When MgO (Ibam) (at 300 K) is calculated with DFT-r2SCAN, the frequency below which heat is carried (50%) is 119 cm-1 and the frequency below which heat is carried (90%) is 280 cm-1.
When IrPTe (P2₁/c) (300 K) is calculated with DFT-r2SCAN, the frequency below which heat is carried (50%) is 89 cm-1 and the frequency below which heat is carried (90%) is 132 cm-1.
We ran DFT-r2SCAN on Ba2Zn2O2TeSe (P3m1) (at 300 K) and found that its frequency below which heat is carried (50%) is 46 cm-1 and its frequency below which heat is carried (90%) is 116 cm-1.
We ran r2SCAN+U on CrMoF₆ (R3̄) (300 K) and found that its frequency below which heat is carried (50%) is 66 cm-1 and its frequency below which heat is carried (90%) is 180 cm-1.